With SevenNet-l3i5 (machine-learned potential), we obtain for the (010) surface of LaYSc2O6 (space group Cm) (3.5 Å film) a surface energy of 0.94 J/m².
With r²SCAN, we obtain for a Sn₂NaAs₂(112̄0) slab (space group R3̄m) (6.1 Å thin film) (remark: doubtful: it includes the strain energy of another functional's geometry) a surface energy of 0.66 J/m².
With GGA-PBEsol, we obtain for an ordered Mg₀.₂₅Zn₀.₇₅S₀.₇₅Se₀.₂₅(010) slab (space group Cm) (7.8 Å thin film) a surface energy of 0.44 J/m².
With GGA-PBEsol, we obtain for a MoVC₂(101̄0) slab (space group R3̄m) (3.5 Å thin film) a surface energy of 2.72 J/m².
With LAK, we obtain for a face-centered cubic Yb(001) slab (10.7 Å thin film) (remark: doubtful: it includes the strain energy of another functional's geometry) a surface energy of 0.48 J/m².
Calculations on a Nb₂CN(112̄0) slab (space group R3̄m) (6.3 Å thin film) with GGA-PBE (remark: doubtful: it includes the strain energy of another functional's geometry) yield a surface energy of 2.63 J/m².
With GGA-PBE, we obtain for an orthorhombic WP(100) slab (5.7 Å thin film) a surface energy of 2.21 J/m².
With DFT-LDA, we obtain for a Sr₂OS(112̄0) slab (space group R3̄m) (7.9 Å thin film) a surface energy of 0.95 J/m².